Calculated properties

Rb4Au2O (space group C2/m), (010) surface, 10.8 Å film; r²SCAN+D3(BJ); E_surf 0.36 J/m^2
tetragonal NaBaAgSnSe₄ (space group I-4, no. 82); HSE; calculated minimum direct band gap 2.150 eV; direction-averaged hole mass m_h (harmonic mean) 0.787 m₀